- amorphous oxide with a metal composition of In:Ga:Zn = 2:1:1, O atom (neighbours In at 2.07 Å (which has 5 O), In at 2.11 Å (5 O), In at 2.18 Å (6 O)), sample 1, generated by quenching, no defect introduced: HSE06 ΔSCF on r²SCAN geometries (remark: not checked against measurements; a learned potential made the glass) ΔBE(O 1s) relative to the O mean in the defect-free film -0.48 eV
- α-quartz SiO2, H–H defect pair (H_i–H_i), charge 0, atom: O with 2 Si at 1.60 to 1.62 Å, 2.2 Å from the defect: HSE06 ΔSCF on r²SCAN geometries (remark: such values missed their lab check) EB(O 1s) − EB(O 1s, perfect crystal) -0.09 eV
- hydroxylated (0001) surface of α-Al2O3 with a bridging OH density of 15.3 nm⁻², O atom (bonded to C and Al; accepting 2 H bonds from O) of intact adsorbed AlMe2(OiPr), adsorption density 0.73 nm⁻²: PBEsol ΔSCF on r²SCAN+rVV10 geometries (remark: not checked against measurements) O 1s XPS chemical shift vs. the O atom bonded to C and Al in gas-phase dimethylaluminium isopropoxide (DMAI) -1.51 eV
- ZnGaInO4 (space group P2/m), Au dopant on a Ga site (AuGa), Ga and Zn ordered in rows, charge 0, atom: O with 2 Zn at 1.91 Å and 1 Ga at 1.92 Å, 2.5 Å from the defect: r²SCAN ΔSCF (remark: such values missed their lab check) O 1s BE shift referenced to the same crystallographic site in the pristine host -0.91 eV, O 1s BE shift referenced to the mean over O sites in the pristine host -0.83 eV, O 1s initial-state CLS vs. the equivalent site in defect-free bulk -0.72 eV, core-hole screening component of the oxygen 1s XPS chemical shift vs. the same crystallographic site in the defect-free crystal -0.19 eV
- clean Ru(0001), O atom (bonded to C, and to Ru of the surface; accepting an H bond from O) of intact adsorbed acetylacetone (enol), adsorption density 0.99 nm⁻²: PBEsol ΔSCF on r²SCAN+rVV10 geometries (remark: not checked against measurements) core-level O 1s binding-energy shift (relative to O bonded to C in gaseous Hacac, after adding the adsorbate-free surface's work function) -0.87 eV
- clean Si-Co-Si trilayer-terminated CoSi2(111), O atom (bonded to H and C) of intact adsorbed acetic acid, adsorption density 0.91 nm⁻²: PBEsol ΔSCF on r²SCAN+rVV10 geometries (remark: not checked against measurements; at best metastable, as a reacted form is lower) O 1s core-electron binding energy shift (ΔCEBE) from the O with bonded neighbours H and C in AcOH vapour, once the pre-adsorption work function is added to the surface value -1.56 eV
- SiO2 on Si(001) under 1.5% biaxial tension, O atom (bonded to 1 H at 0.96 Å and 1 Si at 1.61 Å with an angle of 121°; 5.3 Å into the amorphous SiO2 from the interface) in a stack: r²SCAN ΔSCF on HSE06 geometries (remark: atoms' shifts narrowly missed their lab check; one small model of the interface) O 1s core-level shift with respect to the mean binding energy in the a-SiO2 interior -0.28 eV
- amorphous oxide with a metal composition of In:Ga:Zn = 1:2:1, O atom (neighbours Ga at 1.82 Å (which has 3 O), Zn at 1.93 Å (4 O), In at 2.08 Å (5 O); 2.62 Å from the defect) at an O vacancy holding one H (charge +1; as H on metal; the missing O was bonded to 1 In and 2 Ga; nearest metals Ga at 1.8 Å, In at 1.9 Å, Ga at 2.2 Å, Ga at 3.6 Å and Ga at 3.7 Å): r²SCAN ΔSCF (remark: not checked against measurements; a learned potential made the glass; includes a lasting rearrangement of the glass; without the cell's charged background, about 0.2 eV higher per unit of positive charge) ΔBE(O 1s) relative to the O mean in the defect-free film -0.14 eV